Calculated properties

Q: What does PBEsol give for ZrZnIn₂ (space group P4/mmm) (under 1.5 GPa pressure) (remark: without LO-TO splitting)?
A: The top optical phonon is 216 cm⁻¹.